hexagonal barium hydride, conduction electrons by HSE06 with spin–orbit coupling -> Seebeck coefficient at 900 K (doping 1e+18 per cm³) -648 μV/K, Seebeck coefficient at 900 K (doping 1e+19 per cm³) -450 μV/K, Seebeck coefficient at 900 K (doping 1e+20 per cm³) -257 μV/K, Seebeck coefficient at 900 K (doping 1e+21 per cm³) -97 μV/K
BiAsN (No. 8) by r2SCAN and r2SCAN+rVV10 (remark: signs depend on the cell's orientation) -> electrons' part of the Pockels coefficient (r21) 6.26 pm/V, electrons' part of the Pockels coefficient (r62) 6.22 pm/V, electrons' part of the Pockels coefficient (r11) -6.22 pm/V, electrons' part of the Pockels coefficient (r31) -4.14 pm/V, electrons' part of the Pockels coefficient (r53) -1.35 pm/V, electrons' part of the Pockels coefficient (r33) 0.74 pm/V
RhSiTe (No. 14), holes by HSE06 with spin–orbit coupling -> Seebeck coefficient at 300 K (doping 1e+18 per cm³) 547 μV/K, Seebeck coefficient at 300 K (doping 1e+19 per cm³) 351 μV/K, Seebeck coefficient at 300 K (doping 1e+20 per cm³) 172 μV/K, Seebeck coefficient at 300 K (doping 1e+21 per cm³) 64 μV/K
LaIrGe (lanthanum iridium germanide) (No. 109) by PBEsol with spin–orbit coupling -> electron phonon coupling lambda 0.48, three lowest branches share of lambda 40 %, superconducting temperature 0.48 K, superconducting temperature anisotropic 0.46 K, superconducting temperature by McMillan's formula 0.56 K, superconducting temperature by Allen and Dynes formula 0.57 K [measured: superconducting temperature 1.64 K (tI12 (LaPtSi))]